Calculated properties

compound	system	functional	remark	⁶⁹Ga A-tensor eigenvalue of least magnitude [MHz]	⁶⁹Ga A-tensor eigenvalue of intermediate magnitude [MHz]	gallium-69 hyperfine parameter along the principal axis of strongest coupling [MHz]
hexagonal GaN	Si_N, charge 0, spin 1/2, about C1 symmetry, nucleus: Ga with 4 N at 1.93 to 1.95 Å, 4.94 Å from the atom with the most spin	HSE06	the isotropic part lacks core polarization	19.3	19.7	27.9